AlPSi (R3m, #160) by r2SCAN meta-GGA -> ΔH$_f$ -0.44 eV per atom
2H-Se$_2$W, (0001) slab by r²SCAN+rVV10 -> surface formation energy 0.20 J m⁻²
Ga$_2$O$_7$Si$_2$ (P2$_1$/c, #14) by HSE06 hybrid DFT -> calculated smallest valence-to-conduction band separation at the same k-point 5.84 eV, calculated fundamental gap including spin–orbit effects 5.81 eV, volumetric mass density 4.21 g/cc, energy above the convex hull of competing phases 41 meV/atom
Au3Zn (Cmce) by r2SCAN meta-GGA -> ΔH$_f$ -0.15 eV per atom